First-principles data

The (120) surface plane of Al3Zr2 (space group Fdd2) was studied in r2SCAN, where its surface energy γ equals 1.83 J/m².
SbPS4 (space group P-1) was studied in r2SCAN+rVV10, where its bulk elastic modulus equals 16 GPa.
Ca4O9P2 (space group P21) was studied in r2SCAN, where its net magnetic moment μ equals 0.00 μ_B/atom.
Within r2SCAN+U, Al2VO5 (space group C2/c) is found to have a net magnetic moment μ of 0.00 μ_B/atom.
Ti5Sn (space group Cmmm) (double counting: fixed, bands: r2scan, kelvin: 600) was studied in r2SCAN+DMFT at 600 K with a fixed double counting, paramagnetic, where its calculated paramagnetic-phase band gap from dynamical mean-field theory equals 0.0 eV, its m*/m_band (DMFT) equals 1.32, its Sommerfeld coefficient γ per formula unit from DMFT equals 16.5 mJ/(mol K²), its largest dynamically screened local magnetic moment along a single axis in the paramagnetic phase (DMFT) equals 0.50 μ_B and its maximum instantaneous local moment along a single axis (DMFT) equals 1.68 μ_B.
GaNb3C2 (space group P63/mmc) was studied in r2SCAN, where its ρ equals 7.73 g cm⁻³, its energy relative to competing phases equals -11 meV atom⁻¹, its E_coh equals 6.87 eV per atom and its D(EF) equals 0.26 per eV per atom.
Within r2SCAN, the (11-21) surface of Zn3MnS4 (space group P3m1) (remark: may be polar) is found to have a surface energy γ of 0.73 J/m².
Within r2SCAN, Sn2Al2Co3 (space group Immm) is found to have a bulk elastic modulus of 142 GPa.
NiZr2As2 (space group P63/mmc) was studied in PBEsol+DMFT at 600 K with a fixed double counting, paramagnetic, where its calculated paramagnetic-phase band gap from dynamical mean-field theory equals 0.0 eV, its m*/m_band (DMFT) equals 1.03, its Sommerfeld coefficient γ per formula unit from DMFT equals 1.9 mJ/(mol K²), its maximum instantaneous local moment along a single axis (DMFT) equals 0.95 μ_B and its largest dynamically screened local magnetic moment along a single axis in the paramagnetic phase (DMFT) equals 0.00 μ_B.
Within HSE06, AlAsO4·H2O (space group P-1) is found to have a calculated direct band gap of 5.88 eV.
Within r2SCAN, the (110) surface plane of Ba2OTe (space group P4/nmm) is found to have a surface energy γ of 0.26 J/m².
fluorite NpO2 was studied in r2SCAN, where its modulus of rigidity (G) equals 70 GPa and its Young's modulus of elasticity equals 188 GPa.
The (11-23) surface plane of LiNbO3-type SnZnO3 was studied in r2SCAN (remark: may be polar), where its surface energy γ equals 1.73 J/m².
VHfO4 (space group P2/c) was studied in the RPA on the spins' coupling (on r2SCAN+U's orbitals) (remark: too small to rank the orders), where its FM stabilisation energy in the random-phase approximation (RPA) equals -1 meV per magnetic atom.
Within r2SCAN+U, V6SnO12 (space group P-1) is found to have a V/N of 11.7 A^3/atom.
Ga2SiSe (space group I-42d) (gap: HSE06, wavelength: 2000, thickness: 500) was studied in r2SCAN+rVV10, where its calculated Kane energy at the minimum direct band gap equals 10.12 eV.
The (111) surface of Rh2CoSn (space group I4/mmm) was studied in r2SCAN, where its surface energy γ equals 1.87 J/m².
Within r2SCAN+rVV10, the (010) surface plane of Sb3AsS6 (space group Pmc21) is found to have a surface energy γ of 0.34 J/m².
Within optB86b-vdW, TiSe3 (space group P21/m) is found to have a ρ of 5.55 g cm⁻³, an energy relative to competing phases of 8 meV atom⁻¹ and a D(EF) of 0.25 per eV per atom.
The (100) surface of Y2Ir2Si (space group C2/c) was studied in r2SCAN, where its workfunction equals 3.34 eV.
CrAlSbO6 (space group P-421m) was studied in HSE06, where its calculated direct band gap equals 0.80 eV.
Ca4NH5 (space group R-3m) was studied in r2SCAN+rVV10, where its bulk elastic modulus equals 49 GPa.
BaMnGeS4 (space group Fdd2) was studied in r2SCAN+rVV10, where its V/N equals 25.7 A^3/atom.
Within HSE06, SrMn4O8 (space group P21/c) (remark: the magnetic order is undecided) is found to have a maximum local magnetic moment of 3.24 μ_B, a magnetization of 0.00 T and a FM stabilisation energy against the most favourable competing order of -23 meV per magnetic atom.